GGA-PBEsol run on ordered In₀.₂₅Ga₀.₆₂₅Al₀.₁₂₅P (space group P3m1) finished: me* = 0.17 mₑ
r²SCAN run on ZrSiO₄ (space group P6̄m2) finished: me* = 0.67 mₑ
GGA-PBE run on InAl3O6 (space group Cm), +1% biaxial strain in the (001) plane finished: me* = 0.33 mₑ
r2SCAN+D3(BJ) run on NbBr5 (space group I4/m) finished: me* = 1.04 mₑ
GGA-PBE run on SnZr₂SrBa₂O₉ (space group P3m1), (0001) in-plane biaxial strain of -1% finished: me* = 0.80 mₑ
GGA-PBE run on Ba3In2O6 (space group I4/mmm), -2.4% biaxial strain in the (100) plane finished: me* = 0.32 mₑ
GGA-PBEsol run on ordered Zr₀.₇₅Hf₀.₂₅O₂ (space group P4̄m2), (001) in-plane biaxial strain of +1% finished: me* = 0.79 mₑ
GGA-PBEsol run on ordered In₀.₅Ga₀.₂₅Al₀.₂₅N (space group P3m1), ε = +2.4% along [0001], all other strain components zero (remark: doubtful: the gap is so narrow that the bands may be inverted) finished: me* = 0.06 mₑ
SCAN run on NaBiTiSnO6 (space group R3), -3% uniaxial strain along [11-20] finished: me* = 0.75 mₑ
GGA-PBE run on CuLaAsCl (space group R3m) finished: me* = 1.19 mₑ
r²SCAN run on La₂BeSb₂Te (space group P6̄m2), P = 3 GPa finished: me* = 0.52 mₑ
PBE+D3 run on Mg5ZnO6 (space group C2/m) finished: me* = 0.33 mₑ